Simulation summary

formula; case; method; remark; log10 of the net rate per site in s⁻¹, ignoring competing reactions (150 °C); log10 of the net rate per site in s⁻¹, ignoring competing reactions (250 °C); log10 of the net rate per site in s⁻¹, ignoring competing reactions (350 °C); log10 of the net rate per site in s⁻¹, ignoring competing reactions (450 °C)
bare TiN(100) surface; "reaction C2H5S* → C2H4 + S* + H* at a full inhibitor layer of ethanethiol (bound by EtSH → C2H5S* + ½ H2; 5.0 per nm²), in-plane cell area 1.78 nm²"; transition-state theory on rev-vdW-DF2//r2SCAN+rVV10; "r2SCAN+rVV10 missed its lab check on layers' densities and losses; the loss may only thin the layer; with estimated vibrations"; -13.2; -8.1; -4.7; -2.2